{"formula": "Hf2GeN", "sg": "P63/mmc, No. 194", "case": "+2.4% biaxial strain in the (0001) plane, other dimensions held", "xc": "r²SCAN-L", "density of electronic states g(E) within roughly 0.2 eV on either side of the Fermi level [states/eV per atom]": 0.399, "total energy per atom referenced to zero strain [meV atom⁻¹]": 18.39, "half-trace of the in-plane stress tensor (compression negative) [GPa]": 7.949}
{"formula": "ScMn2Si2", "sg": "I4/mmm", "xc": "DFT (PBEsol)", "density of electronic states g(E) within roughly 0.2 eV on either side of the Fermi level [states/eV per atom]": 0.578, "spin polarisation near the Fermi level [%]": 11.81, "highest spin moment of any atom [μ_B]": 1.685}
{"formula": "half-Heusler VNiSb", "case": "at 2.5 GPa", "xc": "r²SCAN+rVV10", "density of electronic states g(E) within roughly 0.2 eV on either side of the Fermi level [states/eV per atom]": 0.755, "average Fermi velocity [10⁵ m/s]": 1.284, "spin polarisation near the Fermi level [%]": 99.18, "highest spin moment of any atom [μ_B]": 1.956}
{"formula": "CaLa2Zn", "sg": "P4/mmm, No. 123", "xc": "MS-PBEl", "density of electronic states g(E) within roughly 0.2 eV on either side of the Fermi level [states/eV per atom]": 1.065, "average Fermi velocity [10⁵ m/s]": 2.472}
{"formula": "CGe2Si2", "sg": "R3m, No. 160", "xc": "DFT (PBEsol)", "density of electronic states g(E) within roughly 0.2 eV on either side of the Fermi level [states/eV per atom]": 0.168}
{"formula": "CoNi2Ga", "sg": "P4/mmm, No. 123", "case": "on the lattice of PtNi2Ga", "xc": "HSEsol", "density of electronic states g(E) within roughly 0.2 eV on either side of the Fermi level [states/eV per atom]": 0.392, "spin polarisation near the Fermi level [%]": -27.38, "highest spin moment of any atom [μ_B]": 2.015}
{"formula": "In2AlGaSe4", "sg": "I-42m", "xc": "DFT-LDA", "density of electronic states g(E) within roughly 0.2 eV on either side of the Fermi level [states/eV per atom]": 0.061}
{"formula": "Li2AgZn", "sg": "P4/mmm, No. 123", "case": "at 6 GPa", "xc": "LDA (VWN)", "density of electronic states g(E) within roughly 0.2 eV on either side of the Fermi level [states/eV per atom]": 0.298}
{"formula": "cubic Laves phase TaCr2", "xc": "LAK", "density of electronic states g(E) within roughly 0.2 eV on either side of the Fermi level [states/eV per atom]": 0.782}
{"formula": "Ir2NiAgAl4", "sg": "Cmmm, No. 65", "xc": "DFT-LDA", "density of electronic states g(E) within roughly 0.2 eV on either side of the Fermi level [states/eV per atom]": 0.327}
{"formula": "CaNi2Si2N", "sg": "I4/mmm, No. 139", "xc": "r2SCAN meta-GGA", "density of electronic states g(E) within roughly 0.2 eV on either side of the Fermi level [states/eV per atom]": 0.302}
{"formula": "CoMn7", "sg": "Fm-3m, No. 225", "xc": "HSE06 hybrid DFT", "density of electronic states g(E) within roughly 0.2 eV on either side of the Fermi level [states/eV per atom]": 0.526, "spin polarisation near the Fermi level [%]": -57.38, "highest spin moment of any atom [μ_B]": 4.249}
{"formula": "Nb4Mo3Ni", "sg": "Pmmm, No. 47", "xc": "HSE06 hybrid DFT", "density of electronic states g(E) within roughly 0.2 eV on either side of the Fermi level [states/eV per atom]": 0.667}
{"formula": "SrNiZnAl2", "sg": "I4mm", "xc": "PBEsol+SOC", "density of electronic states g(E) within roughly 0.2 eV on either side of the Fermi level [states/eV per atom]": 0.615}
{"formula": "TaCr7", "sg": "I4/mmm, No. 139", "xc": "r²SCAN+rVV10", "density of electronic states g(E) within roughly 0.2 eV on either side of the Fermi level [states/eV per atom]": 0.559}
{"formula": "A15 Nb3Si", "sg": "Pm-3n, No. 223", "case": "+2% biaxial strain in the (001) plane", "xc": "HSE06 hybrid DFT", "density of electronic states g(E) within roughly 0.2 eV on either side of the Fermi level [states/eV per atom]": 0.941}